Simulation summary

Task: estimate the harmonic transition-state theory on r2SCAN+rVV10//rev-vdW-DF2 result for the reaction Mo((CH3)3CN)2(N(CH3)2)2* → Mo(CH3C(CH2)(CH3)N)((CH3)3CN)(N(CH3)2)2* + H* on Mo(321) precovered with 1.8 (CH3)3CN per nm² (cell cross-section 1.67 nm^2) (remark: the same calculation in rev-vdW-DF2 missed its lab check on clean surfaces' barriers; it may split as it lands; may be too fast, as any rise to the separated fragments isn't counted).
Answer: log10 of the forward rate constant in s⁻¹ (200 °C) 10.8, log10 of the forward rate constant in s⁻¹ (300 °C) 11.0 and log10 of the forward rate constant in s⁻¹ (400 °C) 11.2

Task: estimate the harmonic transition-state theory on rev-vdW-DF2 result for Al(C$_2$H$_5$)F$_2$* → Al(C$_2$H$_5$)F* + F* on the Al-terminated Ni$_2$Al$_3$(10-11) surface (remark: this method missed its lab check on barriers).
Answer: log10 of the forward rate constant in s⁻¹ (200 °C) 7.9, log10 of the forward rate constant in s⁻¹ (300 °C) 8.9, log10 of the forward rate constant in s⁻¹ (400 °C) 9.5, log10 of the backward rate constant in s⁻¹ (300 °C, per site at unit coverages) 11.7 and log10 of the reaction probability per collision from the gas (300 °C) 0.0

Task: estimate the harmonic transition-state theory on RPBE//rev-vdW-DF2 result for the elementary step IrF$_6$* → IrF$_5$* + F* on CO-covered Ir(211) with 7.3 preadsorbed CO per nm² (cell cross-section 1.09 nm^2) (remark: the layer has a lower arrangement that the search missed; the barrier may be too high, as the path starts above the reactants' lowest state; the layer rearranges into a higher form than its reference, and a lower one may exist; may be too fast, as any rise to the separated fragments isn't counted).
Answer: log10 of the forward rate constant in s⁻¹ (200 °C) 2.7, log10 of the forward rate constant in s⁻¹ (300 °C) 4.4 and log10 of the forward rate constant in s⁻¹ (400 °C) 5.6

Q: What does harmonic transition-state theory on RPBE//rev-vdW-DF2 give for the reaction Ni(tmeda)Cl2* → Ni(CH3N(CH2)CH2CH2N(CH3)CH3)Cl2* + H* on Ni/Si-terminated NiSi(111) precovered with 2.6 H per nm² (1.54 nm² cell, tmeda: tetramethylethylenediamine) (remark: an adsorbed state may be short-lived; only an estimate, as no saddle converged; may be too fast, as any rise to the separated fragments isn't counted; may be bound too weakly, as this method favours another spin)?
A: The log10 of the forward rate constant in s⁻¹ (200 °C) is -11.1, the log10 of the forward rate constant in s⁻¹ (300 °C) is -6.8 and the log10 of the forward rate constant in s⁻¹ (400 °C) is -3.8.

Q: What does harmonic transition-state theory on RPBE//rev-vdW-DF2 give for the reaction AlH3* → AlH2* + H* on Al/Cu-terminated θ-CuAl2(101)?
A: The log10 of the forward rate constant in s⁻¹ (200 °C) is 10.8, the log10 of the forward rate constant in s⁻¹ (300 °C) is 11.2, the log10 of the forward rate constant in s⁻¹ (400 °C) is 11.4, the log10 of the backward rate constant in s⁻¹ (300 °C, per site at unit coverages) is 9.5 and the log10 of the reaction probability per collision from the gas (300 °C) is 0.0.

Task: estimate the harmonic transition-state theory on optB88-vdW//rev-vdW-DF2 result for SiH$_3$CH$_3$* → CH$_3$* + SiH$_3$* on Si-terminated Mo$_3$Si(110) with 8.9 preadsorbed Si atoms/nm² (cell cross-section 1.35 nm^2) (remark: the same calculation in rev-vdW-DF2 missed its lab check on clean surfaces' barriers; the surface itself rearranges).
Answer: log10 of the forward rate constant in s⁻¹ (200 °C) -5.4, log10 of the forward rate constant in s⁻¹ (300 °C) -2.8, log10 of the forward rate constant in s⁻¹ (400 °C) -0.9, log10 of the backward rate constant in s⁻¹ (300 °C, per site at unit coverages) -9.4 and log10 of the reaction probability per collision from the gas (300 °C) -13.6

Task: estimate the harmonic transition-state theory on rev-vdW-DF2 result for the reaction Hf(cyclo[CCHCHCHCH])(NH)* → Hf(NH)* + cyclo[CCHCHCHCH]* on Hf/N-terminated HfN(100) (remark: this method missed its lab check on barriers; a much lower path may exist; DFT didn't follow the whole path; the saddle is mainly another motion than the bond's breaking).
Answer: log10 of the forward rate constant in s⁻¹ (200 °C) -9.6, log10 of the forward rate constant in s⁻¹ (300 °C) -5.7, log10 of the forward rate constant in s⁻¹ (400 °C) -3.0 and log10 of the backward rate constant in s⁻¹ (300 °C, per site at unit coverages) 5.6

Q: What does harmonic transition-state theory on optB88-vdW//rev-vdW-DF2 give for the reaction SiCl2F* → SiCl2* + F* on Si-terminated HfSi(210) (axes b < c < a) (remark: the same calculation in rev-vdW-DF2 missed its lab check on barriers)?
A: The log10 of the forward rate constant in s⁻¹ (200 °C) is 7.1, the log10 of the forward rate constant in s⁻¹ (300 °C) is 8.1, the log10 of the forward rate constant in s⁻¹ (400 °C) is 8.9 and the log10 of the backward rate constant in s⁻¹ (300 °C, per site at unit coverages) is 7.5.

Task: estimate the harmonic transition-state theory on RPBE//rev-vdW-DF2 result for the reaction Ru(dmpd)2* + O* → Ru(CH3C(CH)CHC(CH2)CH3)(dmpd)* + OH* on Ru(0001) (dmpd: 2,4-dimethylpentadienyl) (remark: a lower path, on which other bonds change too, may exist; the barrier may be far too high, as the path may not begin at the reactant's lowest pose).
Answer: log10 of the forward rate constant in s⁻¹ (300 °C, per site at unit coverages) 0.2

Task: estimate the harmonic transition-state theory on rev-vdW-DF2 result for the reaction Co(CH2CHCH2)(CO)3* → Co(CH2CHCH)(CO)3* + H* on Si-terminated CoSi2(111) precovered with 5.4 CH3 per nm² (1.49 nm² cell) (remark: this method missed its lab check on clean surfaces' barriers; the surface itself rearranges; may be too fast, as any rise to the separated fragments isn't counted).
Answer: log10 of the forward rate constant in s⁻¹ (200 °C) 0.2, log10 of the forward rate constant in s⁻¹ (300 °C) 2.4 and log10 of the forward rate constant in s⁻¹ (400 °C) 4.0

Q: What does harmonic transition-state theory on r2SCAN+rVV10//rev-vdW-DF2 give for the reaction AlHF* → AlF* + H* on Al-terminated D023-ZrAl$_3$(110) (remark: the same calculation in rev-vdW-DF2 missed its lab check on barriers)?
A: The log10 of the forward rate constant in s⁻¹ (200 °C) is 9.7, the log10 of the forward rate constant in s⁻¹ (300 °C) is 10.5, the log10 of the forward rate constant in s⁻¹ (400 °C) is 11.0 and the log10 of the backward rate constant in s⁻¹ (300 °C, per site at unit coverages) is 11.1.

Q: What does harmonic transition-state theory on rev-vdW-DF2 give for the surface reaction Si$_3$H$_8$* → SiH$_3$SiHSiH$_3$* + H* over PtSi(011), Si-terminated, axes b < a < c, with a preadsorbed Cl density of 6.3 per nm² (cell cross-section 1.58 nm^2) (remark: this method missed its lab check on clean surfaces' barriers; the surface itself rearranges)?
A: The log10 of the forward rate constant in s⁻¹ (200 °C) is 2.7, the log10 of the forward rate constant in s⁻¹ (300 °C) is 4.0, the log10 of the forward rate constant in s⁻¹ (400 °C) is 5.0, the log10 of the backward rate constant in s⁻¹ (300 °C, per site at unit coverages) is 7.8 and the log10 of the reaction probability per collision from the gas (300 °C, if the layer doesn't block it) is -9.7.

Q: What does harmonic transition-state theory on rev-vdW-DF2 give for the reaction HCl* → Cl* + H* on Si-terminated tetragonal WSi2(112) precovered with 7.2 N per nm² (1.24 nm² cell) (remark: this method missed its lab check on clean surfaces' barriers; the surface itself rearranges; an adsorbed state may be short-lived; the saddle has no imaginary mode on a rigid slab)?
A: The log10 of the forward rate constant in s⁻¹ (200 °C) is 11.0, the log10 of the forward rate constant in s⁻¹ (300 °C) is 11.1 and the log10 of the forward rate constant in s⁻¹ (400 °C) is 11.1.

Q: What does harmonic transition-state theory on optB88-vdW//rev-vdW-DF2 give for the reaction Rh(C2H4)2(acac)* → Rh(C2H4)(acac)* + C2H4* on Rh(111) precovered with 23.5 B per nm² (1.57 nm² cell, acac: acetylacetonate) (remark: the same calculation in rev-vdW-DF2 missed its lab check on clean surfaces' barriers; an adsorbed state may be short-lived; the layer has a lower arrangement that the search missed; the surface itself rearranges; the search may have missed a lower arrangement of the layer; may be too fast, as any rise to the separated fragments isn't counted)?
A: The log10 of the forward rate constant in s⁻¹ (200 °C) is 9.3, the log10 of the forward rate constant in s⁻¹ (300 °C) is 9.9 and the log10 of the forward rate constant in s⁻¹ (400 °C) is 10.4.

Task: estimate the harmonic transition-state theory on rev-vdW-DF2 result for the reaction Ti(N(CH3)2)2Cl2* → Ti(N(CH3)2)Cl2* + N(CH3)2* on Al-terminated Al3Ti(110) precovered with 17.1 H per nm² (cell cross-section 1.4 nm^2) (remark: this method missed its lab check on clean surfaces' barriers; the layer rearranges into a higher form than its reference, and a lower one may exist; the search may have missed a lower arrangement of the layer; may be too fast, as any rise to the separated fragments isn't counted).
Answer: log10 of the forward rate constant in s⁻¹ (200 °C) 7.5, log10 of the forward rate constant in s⁻¹ (300 °C) 8.5, log10 of the forward rate constant in s⁻¹ (400 °C) 9.2 and log10 of the reaction probability per collision from the gas (300 °C, if the layer doesn't block it) -0.5

Task: estimate the harmonic transition-state theory on rev-vdW-DF2 result for the reaction Ru(CO)4* → Ru(CO)3* + CO* on Ru/Si-terminated CsCl-type RuSi(110) precovered with 10.3 H per nm² (cell cross-section 0.97 nm^2) (remark: this method missed its lab check on clean surfaces' barriers; the layer rearranges into a higher form than its reference, and a lower one may exist; it may split as it lands; only an estimate, as no saddle converged; may be too fast, as any rise to the separated fragments isn't counted).
Answer: log10 of the forward rate constant in s⁻¹ (200 °C) 10.1, log10 of the forward rate constant in s⁻¹ (300 °C) 10.4 and log10 of the forward rate constant in s⁻¹ (400 °C) 10.7

Task: estimate the harmonic transition-state theory on optB88-vdW//rev-vdW-DF2 result for the reaction HI* → H* + I* on Si-terminated MnP-type RhSi(011) (axes b < a < c) precovered with 8.8 I per nm² (cell cross-section 1.58 nm^2) (remark: the same calculation in rev-vdW-DF2 missed its lab check on clean surfaces' barriers; the barrier may be too high, as the path starts above the reactants' lowest state; the barrier may be too low, as DFT didn't follow the whole path).
Answer: log10 of the forward rate constant in s⁻¹ (200 °C) 0.8, log10 of the forward rate constant in s⁻¹ (300 °C) 2.7, log10 of the forward rate constant in s⁻¹ (400 °C) 4.0 and log10 of the reaction probability per collision from the gas (300 °C, if the layer doesn't block it) -8.8

Task: estimate the harmonic transition-state theory on RPBE//rev-vdW-DF2 result for dissociation of adsorbed Si$_2$H$_6$ into 2 SiH$_3$* on Si-terminated tetragonal MoSi$_2$(112) precovered with 6.5 Br atoms nm⁻² (cell cross-section 1.24 nm^2) (remark: the surface itself rearranges; the layer has a lower arrangement that the search missed; DFT didn't follow the whole path; the reactant is unbound in this method, so this means little).
Answer: log10 of the forward rate constant in s⁻¹ (200 °C) -18.4, log10 of the forward rate constant in s⁻¹ (300 °C) -13.4 and log10 of the forward rate constant in s⁻¹ (400 °C) -9.8

Q: What does harmonic transition-state theory on RPBE//rev-vdW-DF2 give for the dissociation step *SiH$_2$OCH(CH$_3$)$_2$ → *CH$_3$CH(CH$_3$)O + *SiH$_2$ on the (0001) facet of Ti$_5$Si$_3$ terminated by both Si and Ti (remark: the program warned about an electronic state; the barrier may be too low, as DFT didn't follow the whole path)?
A: The log10 of the forward rate constant in s⁻¹ (200 °C) is 9.0, the log10 of the forward rate constant in s⁻¹ (300 °C) is 9.8, the log10 of the forward rate constant in s⁻¹ (400 °C) is 10.3 and the log10 of the backward rate constant in s⁻¹ (300 °C, per site at unit coverages) is 5.3.

Q: What does harmonic transition-state theory on optB88-vdW//rev-vdW-DF2 give for the reaction Ti(CH3)Cl3* → Ti(CH3)Cl2* + Cl* on Si-terminated C54-TiSi2(111) precovered with 8.8 Si per nm² (1.36 nm² cell) (remark: the same calculation in rev-vdW-DF2 missed its lab check on clean surfaces' barriers; may be too fast, as any rise to the separated fragments isn't counted)?
A: The log10 of the forward rate constant in s⁻¹ (200 °C) is 8.0, the log10 of the forward rate constant in s⁻¹ (300 °C) is 8.8, the log10 of the forward rate constant in s⁻¹ (400 °C) is 9.4 and the log10 of the reaction probability per collision from the gas (300 °C) is -2.9.

Task: estimate the harmonic transition-state theory on rev-vdW-DF2 result for the reaction Cu(Me-amd)* → Cu* + Me-amd* on Al/Cu-terminated η2-CuAl(001) (axes b < c < a) (Me-amd: N,N'-dimethylacetamidinate) (remark: this method missed its lab check on barriers).
Answer: log10 of the forward rate constant in s⁻¹ (200 °C) 7.9, log10 of the forward rate constant in s⁻¹ (300 °C) 8.8, log10 of the forward rate constant in s⁻¹ (400 °C) 9.4, log10 of the backward rate constant in s⁻¹ (300 °C, per site at unit coverages) 5.8 and log10 of the reaction probability per collision from the gas (300 °C) 0.0

Task: estimate the harmonic transition-state theory on r2SCAN+rVV10//rev-vdW-DF2 result for the reaction Si2Cl6* → SiCl2SiCl3* + Cl* on Si-terminated TaSi2(10-12) precovered with 6.5 Br per nm² (1.53 nm² cell) (remark: the same calculation in rev-vdW-DF2 missed its lab check on clean surfaces' barriers; the barrier may be too high, as the path starts above the reactants' lowest state; the layer rearranges into a higher form than its reference, and a lower one may exist; DFT didn't follow the whole path; may be too fast, as any rise to the separated fragments isn't counted).
Answer: log10 of the forward rate constant in s⁻¹ (200 °C) -15.0, log10 of the forward rate constant in s⁻¹ (300 °C) -10.3, log10 of the forward rate constant in s⁻¹ (400 °C) -7.0 and log10 of the reaction probability per collision from the gas (300 °C, if the layer doesn't block it) -23.6

Task: estimate the harmonic transition-state theory on optB88-vdW//rev-vdW-DF2 result for cyclo[CH(SiCl$_3$)CHCHCHCH]* → cyclo[CH(SiCl$_2$)CHCHCHCH]* + Cl* on the Si-terminated (110) surface of Mo$_5$Si$_3$ (remark: the same calculation in rev-vdW-DF2 missed its lab check on barriers).
Answer: log10 of the forward rate constant in s⁻¹ (200 °C) 3.3, log10 of the forward rate constant in s⁻¹ (300 °C) 5.0, log10 of the forward rate constant in s⁻¹ (400 °C) 6.2, log10 of the backward rate constant in s⁻¹ (300 °C, per site at unit coverages) -6.0 and log10 of the reaction probability per collision from the gas (300 °C) -0.4

Task: estimate the harmonic transition-state theory on optB88-vdW//rev-vdW-DF2 result for the surface reaction Ta(CH$_3$O)$_4$(NH$_3$)* → Ta(CH$_3$O)$_4$* + NH$_3$* on the N termination of ε-phase TaN(10-11) (remark: the same calculation in rev-vdW-DF2 missed its lab check on barriers).
Answer: log10 of the forward rate constant in s⁻¹ (200 °C) 7.9, log10 of the forward rate constant in s⁻¹ (300 °C) 9.1, log10 of the forward rate constant in s⁻¹ (400 °C) 9.9 and log10 of the backward rate constant in s⁻¹ (300 °C, per site at unit coverages) -1.4

Task: estimate the harmonic transition-state theory on optB88-vdW//rev-vdW-DF2 result for the decomposition of surface-bound SiF$_2$ to surface-bound SiF and fluorine adatom on Pt(111) (remark: the same calculation in rev-vdW-DF2 missed its lab check on barriers).
Answer: log10 of the forward rate constant in s⁻¹ (200 °C) -5.2, log10 of the forward rate constant in s⁻¹ (300 °C) -2.1, log10 of the forward rate constant in s⁻¹ (400 °C) 0.1, log10 of the backward rate constant in s⁻¹ (300 °C, per site at unit coverages) 12.7 and log10 of the reaction probability per collision from the gas (300 °C) 0.0

Q: What does harmonic transition-state theory on rev-vdW-DF2 give for PH$_3$* → PH$_2$* + H* on the Al-terminated NiAl(100) surface (remark: this method missed its lab check on barriers)?
A: The log10 of the forward rate constant in s⁻¹ (200 °C) is 9.5, the log10 of the forward rate constant in s⁻¹ (300 °C) is 10.0, the log10 of the forward rate constant in s⁻¹ (400 °C) is 10.4, the log10 of the backward rate constant in s⁻¹ (300 °C, per site at unit coverages) is -0.3 and the log10 of the reaction probability per collision from the gas (300 °C) is 0.0.